Calculated properties

r2SCAN+rVV10 predicts that monoclinic C14H6F8Si (C2/c, no. 15) has a shortest C–H bond length of 1.09 Å, a shortest C–F bond length of 1.33 Å, a shortest C–C distance of 1.37 Å and a shortest Si–C bond length of 1.86 Å.
DFT (r2SCAN) gives Ti3Pd4Zn2 (C2/m) a maximum ρλ over the transport axes of 55.7 ×10⁻¹⁶ Ω m².
r2SCAN+U gives triclinic CoSnS2O8 (P-1, no. 2) a Neel temperature of 1.8 K, a mean-field ordering temperature of 7.1 K, a Curie–Weiss temperature of -6.4 K, a magnon bandwidth of 1.3 meV, a maximum spin-wave velocity of 0.93 km/s and a slowest magnon speed of 0.10 km/s.
r2SCAN+rVV10 predicts that monoclinic CaTlPO4 (P2_1/m, no. 11) has a theoretical minimum direct energy gap of 4.61 eV and a theoretical band gap in the presence of spin-orbit coupling of 4.37 eV.
r2SCAN+rVV10 predicts that tetragonal YSbTe (I4/mmm, no. 139) has a N_4d(EF) of Y in states/(eV·Y atom) of 0.050, a N_5s(EF) of Sb in states/(eV·Sb atom) of 0.018, a N_5p(EF) of Sb in states/(eV·Sb atom) of 0.17, a N_5s(EF) of Te in states/(eV·Te atom) of 0.002 and a N_5p(EF) of Te in states/(eV·Te atom) of 0.14.
r2SCAN+U predicts that rhombohedral V2CrGaO6 (R3, no. 146) has a chromium site moment of -2.36 μB.
DFT (r2SCAN) predicts that tetragonal Sn2AlNb5 (I4/mcm, no. 140) has a tin 5p occupation number per atom of 2.8 and a band center ε_5p − EF of occupied Sn states of -3.24 eV.
r2SCAN+rVV10 predicts that orthorhombic ZnLa3O (Imma, no. 74) has a 450 nm reflectance of 59 %, a 550 nm reflectance of 65 %, a 633 nm reflectance of 62 % and a 650 nm reflectance of 61 %.
DFT (r2SCAN) gives rhombohedral ReRbF6 (R-3m, no. 166) an average volume per atom of 17 Å³/atom.
DFT (r2SCAN) predicts that Sr3Pd4Si2 (C2/m) has an ε′(633 nm) of -5.2 and an imaginary part of the dielectric function at 633 nm of 9.2.
DFT (r2SCAN) predicts that orthorhombic Al3MnV12 (Pmmm, no. 47) has a maximum ρλ over the transport axes of 25.6 ×10⁻¹⁶ Ω m² and a spin polarisation of the current of -51 %.
DFT (r2SCAN) gives monoclinic AgK2F4 a theoretical bandgap energy of 1.3 eV.
DFT (r2SCAN) predicts that Y2MgRu2 (C2/c) has a N_4d(EF) of Y in states/(eV·Y atom) of 0.50 and a N_4d(EF) of Ru in states/(eV·Ru atom) of 0.82.
r2SCAN+rVV10 gives monoclinic C8H8ClIO (P2_1/c, no. 14) a shortest H–O bond length of 0.98 Å, a shortest C–H bond length of 1.08 Å, a shortest C–C distance of 1.39 Å, a shortest C–Cl bond length of 1.74 Å and a shortest C–I bond length of 2.16 Å.
r2SCAN+rVV10 shifted to the HSE06 gap gives PbCeAg2Cl8 (P2/m) a refractive index extrapolated to infinite wavelength of 2.26, an optical dielectric constant of 5.10, a refractive index at 589 nm of 2.23, a long-wavelength Δn of 0.198, a 589 nm birefringence of 1.325 and an optical absorption edge at 1 μm⁻¹ (direct transitions only) of 1.31 eV.
DFT (r2SCAN) gives monoclinic GdSO3F (P2_1/m, no. 11) a hole effective mass along the a axis of 1.2 mₑ, a hole effective mass mh* normal to the (001) plane of 8.3 mₑ and a mh* along b of 23 mₑ.